AgBi2Se3Cl (space group P2_1/m, No. 11); r2SCAN+rVV10; phonon free energy at 50 K: 18 meV atom⁻¹; phonon free energy at 100 K: 10 meV atom⁻¹; phonon free energy at 200 K: -20 meV atom⁻¹; phonon free energy at 298 K: -62 meV atom⁻¹; phonon free energy at 600 K: -235 meV atom⁻¹; phonon free energy at 1000 K: -523 meV atom⁻¹